First-principles data

According to PBEsol on HSE06 geometries, a Zr–W defect pair (Zr(Hf)–W(Hf)) in monoclinic HfO2 (charge 0, spin 1, about C1 symmetry, nucleus: O with 1 Zr at 2.04 Å, 1 W at 2.05 Å and 1 Hf at 2.11 Å, 2.05 Å from the atom with the most spin) has a ¹⁷O hyperfine coupling (A_xx + A_yy + A_zz)/3 of 3.25 MHz, a ¹⁷O dipolar hyperfine coupling T (A∥ = a_iso + 2T) of -2.58 MHz, a ¹⁷O quadrupolar coupling constant C_Q of -2.63 MHz and a spin-up minus spin-down electron count in the atom's Voronoi cell of 0.091 electrons.
At the DD-PBE0 on HSE06 geometries level, Zr-site Mn (Mn(Zr)) in monoclinic ZrO2 (charge +1, spin 2, about C1 symmetry, nucleus: O with 1 Mn at 1.83 Å and 2 Zr at 2.13 to 2.20 Å, 1.83 Å from the atom with the most spin) shows a ¹⁷O hyperfine coupling (A_xx + A_yy + A_zz)/3 of -3.10 MHz, a ¹⁷O dipolar hyperfine coupling T (A∥ = a_iso + 2T) of -5.46 MHz, a ¹⁷O quadrupolar coupling constant C_Q of -3.95 MHz and a spin-up minus spin-down electron count in the atom's Voronoi cell of 0.119 electrons.
According to PBEsol on HSE06 geometries, Hf on Al's site next to interstitial H in θ-Al2O3 in C2/m (charge -1, spin 1/2, on the Al site with 6 O at a mean 1.93 Å, about Cs symmetry, nucleus: O with 2 Al at 1.75 Å and 1 Hf at 2.16 Å, 2.16 Å from the atom with the most spin) has a ¹⁷O hyperfine coupling (A_xx + A_yy + A_zz)/3 of -29.6 MHz, a ¹⁷O dipolar hyperfine coupling T (A∥ = a_iso + 2T) of -2.37 MHz, a ¹⁷O quadrupolar coupling constant C_Q of 3.32 MHz and a spin-up minus spin-down electron count in the atom's Voronoi cell of 0.027 electrons.
At the DD-PBE0 on HSE06 geometries level, interstitial Ir in alpha-quartz SiO2 in P3221 (charge 0, spin 1/2, about C1 symmetry, nucleus: O with 2 Si at 1.63 to 2.03 Å and 1 Ir at 1.97 Å, 1.97 Å from the atom with the most spin) shows a ¹⁷O hyperfine coupling (A_xx + A_yy + A_zz)/3 of -3.24 MHz, a ¹⁷O dipolar hyperfine coupling T (A∥ = a_iso + 2T) of -5.46 MHz and a spin-up minus spin-down electron count in the atom's Voronoi cell of 0.026 electrons.
At the DD-PBE0 on HSE06 geometries level, Zn on Ge's site in rutile GeO2 in P42/mnm (charge +1, spin 3/2, about C2h symmetry, nucleus: O with 3 Ge at 1.89 to 1.90 Å, 2.62 Å from the atom with the most spin, mean of 4 alike) shows a ¹⁷O hyperfine coupling (A_xx + A_yy + A_zz)/3 of -1.34 MHz, a ¹⁷O dipolar hyperfine coupling T (A∥ = a_iso + 2T) of -1.97 MHz, a ¹⁷O quadrupolar coupling constant C_Q of 7.65 MHz and a spin-up minus spin-down electron count in the atom's Voronoi cell of 0.032 electrons.
According to HSE06 hybrid DFT, a La–Al defect pair (La(Hf)–Al(Hf)) in HfZrO4 in Pc, monoclinic (polar orthorhombic phase, Hf and Zr in alternate (001) planes, charge -1, spin 1/2, about C1 symmetry, nucleus: O with 2 Hf at 2.05 to 2.13 Å and 1 Zr at 2.17 Å, 4.86 Å from the atom with the most spin) (remark: this charge is never the stable one) has a ¹⁷O hyperfine coupling (A_xx + A_yy + A_zz)/3 of -3.57 MHz, a ¹⁷O dipolar hyperfine coupling T (A∥ = a_iso + 2T) of -3.22 MHz, a ¹⁷O quadrupolar coupling constant C_Q of 1.34 MHz, a η of 0.52, a spin-up minus spin-down electron count in the atom's Voronoi cell of 0.018 electrons and an atomic s spin population ρ_s (PAW sphere) of 0.001 electrons.
At the DD-PBE0 on HSE06 geometries level, a Li–Hf defect pair (Li(Ga)–Hf(Ga)) in monoclinic Ga2O3 (charge +1, spin 1, on the Ga site with 4 O at a mean 1.84 Å and the Ga site with 6 O at a mean 2.00 Å, about C1 symmetry, nucleus: O with 3 Ga at 1.86 to 2.00 Å, 4.95 Å from the atom with the most spin) shows a ¹⁷O hyperfine coupling (A_xx + A_yy + A_zz)/3 of -15.1 MHz, a ¹⁷O dipolar hyperfine coupling T (A∥ = a_iso + 2T) of -10.0 MHz, a ¹⁷O quadrupolar coupling constant C_Q of 3.98 MHz and a spin-up minus spin-down electron count in the atom's Voronoi cell of 0.112 electrons.
At the HSE06 hybrid DFT level, a H–vacancy defect pair (H(i)–Va(O)) in hexagonal La2O3 in P-3m1, trigonal (charge -3, spin 1, on the O site with 4 La at a mean 2.39 Å, about C3v symmetry, nucleus: O with 4 La at 2.34 to 2.43 Å, 2.39 Å from the atom with the most spin, mean of 6 alike) (remark: not fully relaxed) shows a ¹⁷O hyperfine coupling (A_xx + A_yy + A_zz)/3 of -1.28 MHz, a ¹⁷O dipolar hyperfine coupling T (A∥ = a_iso + 2T) of -0.89 MHz, a ¹⁷O quadrupolar coupling constant C_Q of 0.64 MHz, a η of 0.61, a spin-up minus spin-down electron count in the atom's Voronoi cell of 0.046 electrons and a p-projected spin magnetization within the atom's PAW sphere of 0.006 electrons.